Within PBEsol on r2SCAN+rVV10 geometries, an M-phase (P21/c) HfO2 (-111) film with 6 layers of metal ions and vacuum on both sides (bare, defects per 44 Å²: 2 Lu on Hf and 1 V_O, dopant position: cation layer 2 (surface = 1)) (remark: not checked against measurements; includes a move of the O vacancy to the surface) is found to have a Lu dopant solution energy vs. bixbyite Lu2O3 taken in and monoclinic HfO2 expelled of 0.217 eV per Lu and a doping-induced change in the vacuum level difference (dopant-side surface minus opposite surface) of -0.75 eV.
An ordered monolayer of the aminosilane C6H17NSi (O-H* + R-SiMe2(NMe2) → O-SiMe2R* + HNMe2, R = ethyl) on 4H-SiC (0001) bearing a single OH on each uppermost Si atom (areal density 3.05 nm⁻², 1-molecule supercell) was studied in r2SCAN+rVV10 on rev-vdW-DF2 geometries (remark: not checked against measurements; on the hexagonally stacked one of this polytype's two terraces), where its energy change per molecule on reaction of the gas with the uncoated surface (negative if energy is released) equals -0.53 eV.
Within HSE06 on r2SCAN geometries, Si_Ge at the perfect screw dislocation in Ge [Fd-3m, no. 227] (Burgers vector 1/2⟨110⟩, line along ⟨110⟩, core structure: glide set, reconstructed with a double period, one defect per 16.1 Å of line) (remark: the same calculation in r2SCAN missed its lab check in Si; an electronic state is unsure) is found to have a binding energy to the dislocation (positive = attractive) at a Fermi level 0.17 eV above the VBM of 0.02 eV and a binding energy to the dislocation (positive = attractive) at a Fermi level 0.42 eV above the VBM of 0.02 eV.
An O atom (bonded to 3 In and 1 Zn; 3.53 Å from the defect) at interstitial H (charge -1; as a hydroxyl; nearest metals Zn at 2.3 Å, Zn at 2.4 Å, Zn at 2.7 Å, In at 2.7 Å and In at 3.0 Å) in non-crystalline In-Zn oxide of metal composition In:Zn = 2:1 was studied in r2SCAN (remark: not checked against measurements; a learned potential made the glass; it may ionize in a larger cell; metals trap two of the electrons, and in HSE06 such forms are almost never as stable as charge +1; without the cell's charged background, about 0.2 eV higher per unit of positive charge; with the core hole its sign may differ), where its initial-state ΔBE(O 1s) vs. the O mean in the defect-free film equals 0.54 eV and its initial-state O 1s core-level binding energy shift relative to the same atom in the defect-free structure equals 0.31 eV.
An N atom (bonded to 2 C and Mo; one of 2 alike) of intact adsorbed Mo(NMe2)4 on amorphous HfO2 with 6.7 OH groups/nm² (at a coverage of 0.84/nm²) was studied in r2SCAN ΔSCF on r2SCAN+rVV10 geometries (remark: not checked against measurements; one small patch, and a learned potential made the glass; a lower magnetic state wasn't used; at best metastable, as a reacted form is lower), where its N 1s binding energy shift with respect to N bonded to 2 C and Mo in vapour-phase Mo(NMe2)4 equals -0.56 eV, its initial-state part of the N 1s shift (relative to N bonded to 2 C and Mo in gaseous Mo(NMe2)4) equals 0.47 eV and its final-state (screening) part of the N 1s shift (relative to N bonded to 2 C and Mo in gaseous Mo(NMe2)4) equals -1.03 eV.
Zr randomly substituted for Mo in Mo [Im-3m, no. 229] (c = 12.0/100 per lattice site) was studied in r2SCAN on PBEsol geometries, where its rough proportion of the projected density of states (PDOS) at the Fermi energy due to molybdenum equals 92 % and its rough proportion of the projected density of states (PDOS) at the Fermi energy due to zirconium equals 8 %.
Within HSE06 on r2SCAN geometries, a Ga atom (bonded to 4 O at 1.83 to 1.88 Å) (the highest in coupling of 3 such) in non-crystalline Ga-Zn oxide of metal composition Ga:Zn = 1:1 (quenched structure 6, no defects) (remark: such values missed their lab check; a learned potential made the glass) is found to have a ⁷¹Ga quadrupole coupling C_Q (eQV_zz/h) of 11.3 MHz.
Within DD-PBE0 on HSE06 geometries, P on N's site next to interstitial Be in wurtzite GaN [P63mc] (charge +1, spin 1/2, about Cs symmetry, nucleus: Ga with 4 N at 1.93 to 2.02 Å, 3.74 Å from the atom with the most spin, mean of 2 alike) (remark: this charge is never the stable one; the isotropic part lacks core polarization) is found to have a Fermi contact term for ⁶⁹Ga of 64.9 MHz and a ⁶⁹Ga anisotropic hyperfine parameter b (A∥ = a + 2b) of 2.36 MHz.
Within r2SCAN+rVV10, the band of the symmetric Si-C stretch of CH3 bonded to Si (mixed with the symmetric Si-O stretch of O bonded to two Si; one mode per cell) at the reacting site before the step O-SiMe3* + Si2Cl6 → O-Si(SiCl3)Cl2* + SiMe3Cl (earlier: SiMe3(NMe2) binds at O-H and loses NMe2 as HNMe2; SiCl3 = trichlorosilyl) on alpha-cristobalite SiO2 (101) surface carrying 4.9 × 10¹⁴ single silanols/cm² (1.6 nm² per periodic cell) (remark: such values missed their lab check in r2SCAN+rVV10; less sure, as it couples to atoms that were held) is found to have a harmonic wavenumber of 600 cm^-1 and a harmonic frequency with H replaced by D of 545 cm^-1.
Within detailed balance with unit sticking on optB88-vdW//rev-vdW-DF2, N2* on Al/Cu-terminated η2-CuAl(001), Miller indices in the b < c < a setting (remark: the same calculation in rev-vdW-DF2 missed its lab check on binding energies) is found to have a log10(k_d/s⁻¹) for desorption at 200 °C of 12.6, a log10(k_d/s⁻¹) for desorption at 300 °C of 12.9 and a log10(k_d/s⁻¹) for desorption at 400 °C of 13.1.
As on In's site in zinc-blende InP [F-43m] (charge +1, spin 1/2, about Td symmetry, nucleus: In with 4 P at 2.56 Å, 4.97 Å from the atom with the most spin, mean of 12 alike) was studied in r2SCAN on HSE06 geometries (remark: the isotropic part lacks core polarization; in a test radical the isotropic part was over 25% off the all-electron value), where its ¹¹⁵In isotropic hyperfine constant equals -3.99 MHz and its axial component of the ¹¹⁵In hyperfine tensor, (A∥ − a_iso)/2 equals -0.18 MHz.
A Ga atom (bonded to 5 O; 3.75 Å from the defect) at an O vacancy holding one H (charge +1; as H on metal; the missing O was bonded to 4 In; nearest metals In at 2.2 Å, In at 2.2 Å, In at 2.4 Å, In at 2.6 Å and In at 3.6 Å) in amorphous In-Ga oxide (In:Ga = 2:1) was studied in HSE06 on r2SCAN geometries (remark: such values missed their lab check; a learned potential made the glass), where its ⁷¹Ga quadrupole coupling C_Q (eQV_zz/h) equals 12.1 MHz.
A Zn atom (bonded to 5 O; 2.93 Å from the defect) at interstitial H (charge +1; as a hydroxyl; nearest metals Zn at 2.4 Å, Ga at 2.7 Å, Zn at 2.8 Å, Ga at 2.8 Å and Zn at 2.9 Å) in low-density a-InGaZnO4 model with ρ = 5.53 g·cm⁻³ was studied in LAK on r2SCAN geometries (remark: such values missed their lab check; a learned potential made the glass), where its ⁶⁷Zn quadrupole coupling constant (C_Q) equals -20.4 MHz.
Os migration by the interstitial mechanism in Mo2C [Pbcn] (axes a < c < b) was studied in optB86b-vdW on r2SCAN geometries (remark: not checked against measurements), where its migration barrier E_m (∥ [001]) equals 0.53 eV, its barrier to long-range 3D migration equals 1.44 eV and its dissolution energy of Os at the rate-limiting saddle point (reference: bulk osmium) equals 6.58 eV.
the reactant complex of the gas-phase abstraction Ti(CH3)2Cp2 + NH2 → Ti(CH2)(CH3)Cp2 + NH3 (doublet) was studied in ωB97X-D3(BJ), where its S − S(separated reactants) at 298 K and 1 bar equals -109.6 J/(mol K), its Hirshfeld partial charge summed over the first reactant's atoms equals -0.01 e and its α minus β electron population on the first reactant's atoms equals 0.03.
A C atom (bonded to 3 Si at 1.78 to 1.79 Å; 1.9 Å from the defect's centre; 6.4 Å into the 4H-SiC from the interface at the Si face (0001) of 4H-SiC) at a Si vacancy (charge -2; 5.8 Å into the 4H-SiC from the interface at the Si face (0001) of 4H-SiC) in a stack of SiO2 on polar 4H-SiC surfaces was studied in PBEsol ΔSCF on HSE06 geometries (remark: atoms' shifts narrowly missed their lab check; one small model of the interface), where its C 1s XPS peak shift toward higher binding energy relative to the mean line inside defect-free 4H-SiC equals -2.47 eV, its ΔE_init(C 1s) relative to the mean binding energy inside defect-free 4H-SiC equals -2.29 eV and its C 1s binding energy shift due to final-state effects, relative to the average inside the 4H-SiC with the defect absent equals -0.18 eV.